{"formula": "WMn3O6", "sg": "R3", "xc": "r2SCAN+U", "nearest neighbours (W–O) [Å]": 1.88, "nearest neighbours (Mn–O) [Å]": 2.07}
{"formula": "AuSr4", "sg": "I4/m", "xc": "r2SCAN", "nearest neighbours (Sr–Au) [Å]": 3.33}
{"formula": "KNaMn2Cl6", "sg": "C2/c", "xc": "r2SCAN+U+rVV10", "nearest neighbours (Mn–Cl) [Å]": 2.32, "nearest neighbours (Na–Cl) [Å]": 2.70, "nearest neighbours (K–Cl) [Å]": 3.00}
{"formula": "CdK3Rb3Br8", "sg": "R-3m", "xc": "r2SCAN+rVV10", "nearest neighbours (Cd–Br) [Å]": 2.82, "nearest neighbours (K–Br) [Å]": 3.25, "nearest neighbours (Rb–Br) [Å]": 3.37}
{"formula": "CdBaPoO", "sg": "P6_3mc", "xc": "r2SCAN+rVV10", "nearest neighbours (Cd–O) [Å]": 2.12, "nearest neighbours (Ba–O) [Å]": 2.64, "nearest neighbours (Cd–Po) [Å]": 2.88}
{"formula": "orthorhombic CdCs2I4", "xc": "r2SCAN+rVV10", "nearest neighbours (Cd–I) [Å]": 2.77, "nearest neighbours (Cs–I) [Å]": 3.82}
{"formula": "Na15SnGe8P", "sg": "Cmcm", "xc": "r2SCAN", "nearest neighbours (Ge–Ge) [Å]": 2.52, "nearest neighbours (Na–P) [Å]": 2.86, "nearest neighbours (Na–Na) [Å]": 2.90, "nearest neighbours (Na–Ge) [Å]": 3.00, "nearest neighbours (Na–Sn) [Å]": 3.22}
{"formula": "C24H32Cl2N8O2Pt", "sg": "P-1", "xc": "r2SCAN+rVV10", "nearest neighbours (Pt–Cl) [Å]": 2.32}
{"formula": "PaNaCl14", "sg": "P1", "xc": "r2SCAN+rVV10", "nearest neighbours (Cl–Cl) [Å]": 2.00, "nearest neighbours (Pa–Cl) [Å]": 2.52, "nearest neighbours (Na–Cl) [Å]": 2.74}
{"formula": "RuZr3Sc3Te2", "sg": "P-62m", "xc": "r2SCAN", "nearest neighbours (Zr–Ru) [Å]": 2.67, "nearest neighbours (Sc–Te) [Å]": 3.04}
{"formula": "La4YSe5", "sg": "I4/mmm", "xc": "r2SCAN+rVV10", "nearest neighbours (Y–Se) [Å]": 2.87, "nearest neighbours (La–Se) [Å]": 3.01}
{"formula": "Cu6LaSi2", "sg": "P4/mmm", "xc": "r2SCAN", "nearest neighbours (Cu–Si) [Å]": 2.39, "nearest neighbours (Cu–Cu) [Å]": 2.49, "nearest neighbours (La–Si) [Å]": 3.18}